Computed values

## MoTaV$_4$Zr$_2$Ge$_4$ [I4mm]
PET-OMAD-S (machine-learned potential) results
heat of formation: -0.54 eV/atom

## ordered Cd$_{0.625}$Hg$_{0.375}$S [P3m1], P3m1 atomic arrangement with 12% mixed pairs
PET-OMat-S (machine-learned potential) results
heat of formation: -0.45 eV/atom

## CuSrSeF [P4/nmm]
r²SCAN+D3(BJ) results
heat of formation: -2.29 eV/atom

## HgEuGe [Imm2]
PBE+U results
heat of formation: -0.46 eV/atom

## VHfTaTe6 [R3]
rev-vdW-DF2 results
heat of formation: -0.46 eV/atom

## Al$_4$ScY$_3$O$_{12}$ [Pm]
DFT (LDA) results
remark: doubtful: it includes the strain energy of another functional's geometry
heat of formation: -3.70 eV/atom

## MgLaNi2Sn2 [P-3m1]
DFT-r2SCAN results
heat of formation: -0.52 eV/atom

## V$_2$Se$_3$ [R$\bar{3}$c]
DFT-r2SCAN results
heat of formation: -0.75 eV/atom

## bismuth chromite [R3c]
DFT-r2SCAN results
remark: not the ground state
heat of formation: -1.85 eV/atom

## IrSnSe4 [P2/m]
r²SCAN+D3(BJ) results
heat of formation: -0.42 eV/atom

## Zr$_2$Hf$_2$N$_3$ [R3m]
WC results
remark: doubtful: it includes the strain energy of another functional's geometry
heat of formation: -1.85 eV/atom

## RuSbP [Pmn2$_1$]
DFT-PBEsol results
heat of formation: -0.42 eV/atom

## ordered Co$_2$HfSi$_{1.5}$Ge$_{0.5}$ [Amm2]
DFT-PBEsol results
heat of formation: -0.75 eV/atom

## TaNbCo4 [P-3m1], P-3m1 order with 62% unlike pairs
SOGGA results
remark: doubtful: it includes the strain energy of another functional's geometry
heat of formation: -0.19 eV/atom

## Ni$_3$Mn$_2$Ge [P6$_3$/mmc]
PET-OMat-S (machine-learned potential) results
heat of formation: -0.17 eV/atom

## Pt$_5$Re$_3$ [Cmmm]
DFT-PBEsol results
heat of formation: 0.02 eV/atom